Computed values

NiAgAl2 in #160 | PBEsol | volume: 14 Å³ per atom